1. Ga₅AlAs₆ [P3m1], neutral gallium vacancy (V_Ga) (site 2 of 5), 36-site supercell, all Δμ = 0 relative to the elemental phases: SevenNet-0 (machine-learned potential) defect formation energy 2.18 eV
2. BN [P-6m2], neutral O interstitial, 36-atom cell, N-rich: rev-vdW-DF2 defect formation energy 1.50 eV
3. VReB₄ [P6̄m2], neutral boron vacancy (Vac_B) (site 1 of 2), 24-site supercell, all Δμ = 0 relative to the elemental phases: MACE-MPA-0 (machine-learned potential) defect formation energy 2.12 eV
4. ordered Ge₂.₅Si₀.₅C [P3m1], neutral germanium vacancy (V_Ge) (next to 3 Ge and 1 Si), 32-site supercell, all Δμ = 0 relative to the elemental phases: DFT (r2SCAN) (remark: doubtful: it includes the strain energy of another functional's geometry) defect formation energy 0.20 eV
5. ordered Hf₀.₂₅Zr₀.₇₅O₂ [Amm2], neutral zirconium vacancy (V_Zr) (site 2 of 2), 24-site supercell, all Δμ = 0 relative to the elemental phases: MACE-MPA-0 (machine-learned potential) defect formation energy 15.27 eV
6. TiSi [Cmmm], neutral N interstitial, 32-atom cell, Si-rich: DFT (LDA) (remark: doubtful: it includes the strain energy of another functional's geometry) defect formation energy -1.00 eV
7. MoSi₄C₅ [R3m], neutral carbon-on-silicon antisite (C_Si) (site 4 of 4), 40-site supercell, all Δμ = 0 relative to the elemental phases: PET-OMAD-S (machine-learned potential) defect formation energy 3.22 eV
8. Ge₂Si [Pm], neutral silicon vacancy (V_Si) (site 4 of 4), 24-site supercell, μ_Si at the Si-rich limit: SevenNet-l3i5 (machine-learned potential) defect formation energy 1.77 eV
9. NaSi₂N₃ [Cm], neutral sodium vacancy (V_Na), 36-site supercell, all Δμ = 0 relative to the elemental phases: DFT (PBEsol) (remark: doubtful: it relaxed to a cell whose proportions differ from the given one's by over 8%) defect formation energy 2.97 eV
10. ordered Cd₀.₅Zn₀.₅O [P4̄m2], neutral zinc self-interstitial (Znᵢ), 32-site supercell, all Δμ = 0 relative to the elemental phases: SevenNet-l3i5 (machine-learned potential) defect formation energy 1.06 eV
11. Sn₆Ge₃Si₅ [P1], neutral silicon vacancy (V_Si) (next to 1 Ge and 3 Si), 28-site supercell, all Δμ = 0 relative to the elemental phases: DFT (PBE) defect formation energy 1.60 eV
12. scandium orthotantalate [Cmmm], neutral scandium-on-tantalum antisite (Sc_Ta), 24-site supercell, all Δμ = 0 relative to the elemental phases: SevenNet-l3i5 (machine-learned potential) defect formation energy 3.03 eV
13. CoNiSi4 [P-1], neutral Ni-on-Si antisite (next to 1 Co and 3 Ni), 36-atom cell, from the pure elements: DFT (PBE) (remark: doubtful: it includes the strain energy of another functional's geometry) defect formation energy 0.71 eV
14. δ-tungsten mononitride [P6̄m2], neutral carbon interstitial (Cᵢ), 36-site supercell, μ_W at the W-rich limit: DFT (r2SCAN) defect formation energy 2.63 eV
15. TiVC2 [P4/mmm], neutral C vacancy (next to 4 Ti and 2 V), 32-atom cell, from the pure elements: MACE-MPA-0 (machine-learned potential) defect formation energy 0.26 eV
16. ordered Ge₀.₂₅Si₀.₇₅O₂ [Cmmm], neutral silicon vacancy (V_Si) (site 1 of 2), 24-site supercell, all Δμ = 0 relative to the elemental phases: DFT (PBE) defect formation energy 13.36 eV
17. SnSi2CGe2 [P3m1], neutral Sn-on-Ge antisite (next to 4 Si), 24-atom cell, from the pure elements: DFT (PBEsol) defect formation energy 0.86 eV
18. ordered Hf₀.₅Zr₀.₅SeTe [P3m1], neutral selenium vacancy (V_Se) (next to 3 Zr), 24-site supercell, all Δμ = 0 relative to the elemental phases: PET-MAD-S 1.6 (machine-learned potential) (remark: doubtful: it includes the strain energy of another functional's geometry) defect formation energy 3.67 eV
19. zinc-blende gallium monoarsenide [F4̄3m], neutral gallium vacancy (V_Ga), 32-site supercell, μ_As at the As-rich limit: DFT (PBEsol) defect formation energy 2.75 eV
20. Ge₂SiN₄ [R3m], neutral germanium vacancy (V_Ge) (6-fold site), 28-site supercell, all Δμ = 0 relative to the elemental phases: MACE-MPA-0+D3(BJ) (machine-learned potential) defect formation energy 7.07 eV
21. SbVC₂ [R3m], neutral carbon vacancy (Vac_C) (4-fold site), 28-site supercell, all Δμ = 0 relative to the elemental phases: MACE-MPA-0 (machine-learned potential) (remark: doubtful: it relaxed to a cell whose proportions differ from the given one's by over 8%) defect formation energy -1.73 eV
22. TaW₃Si₈ [Fmmm], neutral tungsten vacancy (V_W) (site 1 of 2), 24-site supercell, all Δμ = 0 relative to the elemental phases: DFT (r2SCAN) (remark: doubtful: it includes the strain energy of another functional's geometry) defect formation energy 4.58 eV
23. CdHgSe2 [R3m], neutral Se-on-Hg antisite, 28-atom cell, from the pure elements: r²SCAN+rVV10 (remark: doubtful: it includes the strain energy of another functional's geometry) defect formation energy 1.81 eV
24. HfSTe [P3m1], neutral hafnium vacancy (V_Hf), 27-site supercell, all Δμ = 0 relative to the elemental phases: PET-OMAD-S (machine-learned potential) (remark: doubtful: it includes the strain energy of another functional's geometry) defect formation energy 4.63 eV
25. Hf₂CN [R3̄m], neutral nitrogen-on-carbon antisite (N_C), 28-site supercell, all Δμ = 0 relative to the elemental phases: DFT (r2SCAN) defect formation energy -1.50 eV
26. GaAlP2 [R3m], neutral Ga-on-P antisite (next to 3 Al and 1 Ga), 28-atom cell, from the pure elements: DFT (PBEsol) defect formation energy 3.49 eV
27. Cd₃BeS₂Se₂ [Cmm2], neutral beryllium self-interstitial (Beᵢ), 32-site supercell, all Δμ = 0 relative to the elemental phases: PET-MAD-S 1.6 (machine-learned potential) defect formation energy 2.39 eV
28. AgAl [P6̄m2], neutral silver vacancy (V_Ag), +0.8% biaxial (0001) strain, 36-atom supercell, Ag-rich conditions: MACE-MPA-0 (machine-learned potential) defect formation energy 0.55 eV
29. ordered Sn₀.₂₅Si₀.₂₅Ge₀.₅ [P3m1], neutral tin vacancy (V_Sn), 36-site supercell, all Δμ = 0 relative to the elemental phases: revPBE (remark: doubtful: it includes the strain energy of another functional's geometry) defect formation energy 1.62 eV
30. zinc silicon nitride [P3m1], neutral zinc-on-silicon antisite (Zn_Si), 36-site supercell, all Δμ = 0 relative to the elemental phases: revPBE+D3 (remark: doubtful: it includes the strain energy of another functional's geometry) defect formation energy 1.43 eV
31. ordered In₀.₂₅Ga₀.₇₅Se₀.₅S₀.₅ [P3m1], neutral sulfur-on-selenium antisite (S_Se) (site 1 of 2), 32-site supercell, all Δμ = 0 relative to the elemental phases: r²SCAN+D3(BJ) defect formation energy -0.26 eV
32. ordered In₀.₇₅Ga₀.₂₅Se₀.₇₅S₀.₂₅ [P3m1], neutral indium vacancy (V_In) (site 1 of 3), 32-site supercell, all Δμ = 0 relative to the elemental phases: PBE+D3(BJ) defect formation energy 2.46 eV